Simulation summary

MgTe₂O₅ (Pbcn), substitutional Sb impurity at the Te site (Sb_Te) by derived from HSE06, and from the study of a defect (r2SCAN+rVV10, against HSE06's band edges, with one trapped carrier's self-interaction removed) -> distance of the dopant's acceptor level from the nearer band edge 0.75 eV
LiAcMo₆Se₆S₂ (P1̄) by r2SCAN+rVV10 -> volume 20.2 Å³ per atom
LiTi3O4 (Amm2) by r2SCAN meta-GGA -> density 4.84 g/cm³, energy above competing phases 74 meV/atom, cohesive energy 6.14 eV/atom, states at Fermi level 0.22 per eV per atom
W₅Re₂C₇ (Amm2) by GGA-PBEsol -> density 16.09 g/cm³, energy above competing phases 22 meV/atom, states at Fermi level 0.19 per eV per atom
LiMgB₃C₃ (R3̄c), (0001) facet by r2SCAN meta-GGA (remark: may be polar) -> surface energy 1.36 J/m²
half-Heusler MnIrSb (F4̄3m), (210) facet by r2SCAN meta-GGA -> work function 4.59 eV
Na₂GeSe₃ (Cmc2₁) by r2SCAN+rVV10 -> volume 28.3 Å³ per atom
YPd4Cu (I4/mmm) by r2SCAN meta-GGA -> bulk modulus 146 GPa
Hf₂Sn (Pnma), (013) facet by r2SCAN meta-GGA -> surface energy 1.58 J/m²
Mg₂Sc₄Te₇Se (R3m), no spin by r2SCAN+rVV10 -> formation energy -1.37 eV per atom
tetragonal copper(I) sulfide, element: Cu, temperature: 600, vacancies: 0 by PET-MAD corrected by r2SCAN, by classical dynamics -> log tracer diffusion coefficient of Cu (or its upper limit) at 600 K in the perfect crystal -4.99 log₁₀ of cm²/s, log10 of Cu's ionic conductivity (or its upper limit) at 600 K in the perfect crystal, in dynamics under a potential corrected by DFT 0.48 S/cm, activation energy of Cu's diffusion in the perfect crystal, in dynamics under a potential corrected by DFT 0.19 eV
Li₂MgSnS₄ (Pc) by HSE06 hybrid DFT -> computed least direct gap 3.67 eV, computed band gap with spin-orbit coupling 3.65 eV
BiAsSe (Pnma) by r2SCAN+rVV10 -> formation energy -0.19 eV per atom
La₆WO₁₂ (R3̄), (0001) facet by r2SCAN meta-GGA (remark: on (0001), nearest to O) -> barrier to splitting gaseous H2 in r2SCAN 0.64 eV, barrier to splitting adsorbed H2 in r2SCAN 0.72 eV, transition-state energy for splitting H2 in r2SCAN 0.64 eV
Mg2CdSb2 (Ibca), neutral Mg vacancy by r2SCAN meta-GGA -> change of the net moment by a vacancy 0.00 μB
Rb₂Co₃Ni₆In₆Sn₅ (R3̄m) by r2SCAN+rVV10 -> density 7.34 g/cm³, energy above competing phases 84 meV/atom, states at Fermi level 0.41 per eV per atom